HSE06+SOC predicts that monoclinic SiTe [Cm] has a 600 K conductivity-to-relaxation-time ratio (undoped) of 0.0015 ×10¹⁸ per Ω m s and a 900 K conductivity-to-relaxation-time ratio (undoped) of 0.054 ×10¹⁸ per Ω m s.
HSE06+SOC predicts that orthorhombic Ca2SnTe3 [Immm] has a σ_a/τ (undoped, 900 K) of 0.00022 ×10¹⁸ per Ω m s, a σ_b/τ (undoped, 900 K) of 0.010 ×10¹⁸ per Ω m s and a relaxation-time-normalized electrical conductivity of the undoped crystal parallel to the c axis at 900 K of 0.00017 ×10¹⁸ per Ω m s.
r2SCAN+SOC predicts that tetragonal AgCuIn2S4 [I-42m] (remark: The undoped crystal's own electrons and holes change the coefficient by 10 μV/K or more up to 10¹⁹ per cm³ at 600 K and up to 10²⁰ at 900 K, and the second set's often at heavier doping and lower temperature too. Those values, of which some even have their sign reversed, hang on the gap, and on giving electrons and holes the same relaxation time. r2SCAN usually makes a gap too narrow. HSE06 gives these bands a gap of 1.09 eV) has a σ_a/τ (undoped, 300 K) of 0.0054 ×10¹⁸ per Ω m s, a σ_a/τ (undoped, 600 K) of 0.26 ×10¹⁸ per Ω m s, a σ_a/τ (undoped, 900 K) of 1.2 ×10¹⁸ per Ω m s, a relaxation-time-normalized electrical conductivity of the undoped crystal parallel to the c axis at room temperature of 0.0045 ×10¹⁸ per Ω m s, a relaxation-time-normalized electrical conductivity of the undoped crystal parallel to the c axis at 600 K of 0.23 ×10¹⁸ per Ω m s and a relaxation-time-normalized electrical conductivity of the undoped crystal parallel to the c axis at 900 K of 1.0 ×10¹⁸ per Ω m s.
HSE06+SOC gives L12 LuAl3 [Pm-3m] a 300 K conductivity-to-relaxation-time ratio (undoped) of 840 ×10¹⁸ per Ω m s, a 600 K conductivity-to-relaxation-time ratio (undoped) of 840 ×10¹⁸ per Ω m s and a 900 K conductivity-to-relaxation-time ratio (undoped) of 840 ×10¹⁸ per Ω m s.
HSE06+SOC gives orthorhombic Ag3PTe4 [Pmn21] a 300 K conductivity-to-relaxation-time ratio (undoped) of 3.1e-05 ×10¹⁸ per Ω m s, a 600 K conductivity-to-relaxation-time ratio (undoped) of 0.015 ×10¹⁸ per Ω m s and a 900 K conductivity-to-relaxation-time ratio (undoped) of 0.18 ×10¹⁸ per Ω m s.
r2SCAN+SOC predicts that layered LiRhO2 has a σ_a/τ (undoped, 900 K) of 0.00045 ×10¹⁸ per Ω m s and a relaxation-time-normalized electrical conductivity of the undoped crystal parallel to the c axis at 900 K of 0.00031 ×10¹⁸ per Ω m s.
r2SCAN+SOC predicts that orthorhombic MgGaRhO4 [Imma] (remark: The undoped crystal's own electrons and holes change the coefficient by 10 μV/K or more up to 10¹⁸ per cm³ at 900 K, and the second set's often at heavier doping and lower temperature too. Those values hang on the gap, and on giving electrons and holes the same relaxation time. r2SCAN usually makes a gap too narrow. HSE06 gives these bands a gap of 2.60 eV) has a 600 K conductivity-to-relaxation-time ratio (undoped) of 0.00015 ×10¹⁸ per Ω m s and a 900 K conductivity-to-relaxation-time ratio (undoped) of 0.0091 ×10¹⁸ per Ω m s.
HSE06+SOC gives rhombohedral GeSbTe3 [R-3] a σ_a/τ (undoped, 300 K) of 0.0016 ×10¹⁸ per Ω m s, a σ_a/τ (undoped, 600 K) of 0.14 ×10¹⁸ per Ω m s, a σ_a/τ (undoped, 900 K) of 0.79 ×10¹⁸ per Ω m s, a relaxation-time-normalized electrical conductivity of the undoped crystal parallel to the c axis at room temperature of 0.00087 ×10¹⁸ per Ω m s, a relaxation-time-normalized electrical conductivity of the undoped crystal parallel to the c axis at 600 K of 0.062 ×10¹⁸ per Ω m s and a relaxation-time-normalized electrical conductivity of the undoped crystal parallel to the c axis at 900 K of 0.35 ×10¹⁸ per Ω m s.
r2SCAN+SOC predicts that tetragonal ordered Mg0.25Cd0.25Zn0.5O [I-42m] has a σ_a/τ (undoped, 900 K) of 0.0025 ×10¹⁸ per Ω m s and a relaxation-time-normalized electrical conductivity of the undoped crystal parallel to the c axis at 900 K of 0.0025 ×10¹⁸ per Ω m s.
r2SCAN+SOC predicts that rhombohedral MgPtO3 [R3c] (remark: The undoped crystal's own electrons and holes change the coefficient by 10 μV/K or more up to 10¹⁸ per cm³ at 900 K, and the second set's often at heavier doping and lower temperature too. Those values hang on the gap, and on giving electrons and holes the same relaxation time. r2SCAN usually makes a gap too narrow. HSE06 gives these bands a gap of 2.71 eV) has a 900 K conductivity-to-relaxation-time ratio (undoped) of 0.0022 ×10¹⁸ per Ω m s.
r2SCAN+SOC predicts that Sr2Pd3P3 [Immm] (remark: The undoped crystal's own electrons and holes change the coefficient by 10 μV/K or more up to 10²¹ per cm³ at 300 K, up to 10²¹ at 600 K and up to 10²¹ at 900 K, and the second set's often at heavier doping and lower temperature too. Those values, of which some even have their sign reversed, hang on the overlap, and on giving electrons and holes the same relaxation time. r2SCAN can close a real gap. HSE06 gives these bands no gap) has a relaxation-time-normalized electrical conductivity of the undoped crystal parallel to the c axis at room temperature of 56 ×10¹⁸ per Ω m s, a relaxation-time-normalized electrical conductivity of the undoped crystal parallel to the c axis at 600 K of 62 ×10¹⁸ per Ω m s and a relaxation-time-normalized electrical conductivity of the undoped crystal parallel to the c axis at 900 K of 67 ×10¹⁸ per Ω m s.
r2SCAN+SOC predicts that monoclinic LaY2In3Te6 [C2/m] (remark: The undoped crystal's own electrons and holes change the coefficient by 10 μV/K or more up to 10¹⁸ per cm³ at 300 K, up to 10¹⁹ at 600 K and up to 10¹⁹ at 900 K, and the second set's often at heavier doping and lower temperature too. Those values hang on the gap, and on giving electrons and holes the same relaxation time. r2SCAN usually makes a gap too narrow. HSE06 gives these bands a gap of 0.28 eV) has an undoped σ/τ along the least conducting axis at room temperature of 0.075 ×10¹⁸ per Ω m s, an undoped σ/τ along the least conducting axis at 600 K of 1.0 ×10¹⁸ per Ω m s and an undoped σ/τ along the least conducting axis at 900 K of 2.8 ×10¹⁸ per Ω m s.